{"compound": "amorphous In-Ga-O with In:Ga = 2:1", "system": "O vacancy with one H 2.7 Å away (charge 0; as H on metal; the missing O was bonded to 2 In and 2 Ga; the metals nearest to the vacant site are In at 1.9 Å, Ga at 2.1 Å, In at 2.2 Å, Ga at 2.5 Å and Ga at 3.6 Å)", "method": "HSE06 on r²SCAN geometries", "remark": "not checked against measurements; a learned potential made the glass; this form is never the stable one in HSE06", "standard deviation of the whole ESR pattern from In, Ga and H hyperfine splittings [mT]": 336.7, "standard deviation of the whole ESR pattern from In, Ga and H hyperfine splittings (without the nucleus that adds most) [mT]": 25.0, "participation ratio of the spin (as a share of a cell of about 180 atoms)": 0.042}